First-principles data

GGA-PBEsol run on Sr3As2 (space group P-3m1, trigonal) finished: elastic stiffness constant C13 = 29.39 GPa, elastic stiffness constant C33 = 34.41 GPa, elastic stiffness constant C44 = 28.85 GPa, Poisson's ratio from the Hill-averaged bulk and shear moduli = 0.291, longitudinal sound velocity vl (polycrystalline) = 3.700 km s⁻¹, polycrystalline transverse sound velocity = 2.008 km s⁻¹
HSE run on K2Li2PtO4 (space group C2/m) finished: min. optical phonon freq. at Γ (imag. as negative) = 85.76 cm^-1
BEEF-vdW run on RbInO2 (space group R-3m, rhombohedral) finished: elastic stiffness constant C33 = 150.3 GPa, elastic stiffness constant C44 = 34.22 GPa, Poisson's ratio from the Hill-averaged bulk and shear moduli = 0.272, longitudinal sound velocity vl (polycrystalline) = 4.824 km s⁻¹, polycrystalline transverse sound velocity = 2.701 km s⁻¹, Debye temperature derived from elastic moduli = 352.1 K
HSE06+BSE run on tetragonal LaVO4, under uniaxial strain of +3% in the [001] direction (remark: doubtful) finished: exciton binding energy (lowest direct state) = 1.017 eV, lowest bright exciton energy = 3.917 eV, real part of the complex refractive index at 589 nm with excitonic effects = 2.128
GGA-PBEsol run on Sb2Al2N3P (space group P3m1) finished: atomic volume = 15 Å^3/atom
GGA-PBEsol run on ScHfRh2 (space group Fm-3m, cubic) finished: N(E) within ~0.4 eV of EF = 0.705 states/eV per atom
HISS+SOC run on Ta3WMo2 (space group P4/mmm, tetragonal) finished: atomic volume = 17 Å^3/atom
r2SCAN+SOC run on TiHfN2 (space group R-3m, rhombohedral) finished: formation enthalpy = -1.9 eV per atom
HSE run on Mo2N (space group R-3m, rhombohedral) finished: computed band gap = 0.0 eV; vs experiment: Mo2N (phase not stated): band gap 0 eV (a metal, no gap)
HSE run on Li2SnSe3 (space group Imm2, orthorhombic) finished: min. optical phonon freq. at Γ (imag. as negative) = 52.89 cm^-1
DFT-LDA run on GdCuMnGe2 (space group I-4m2, tetragonal), (100) in-plane biaxial strain of -3.6% finished: computed band gap = 0.0 eV
SevenNet-0 (machine-learned potential) run on LaAlB2O6 (space group R-3, rhombohedral) finished: atomic volume = 11 Å^3/atom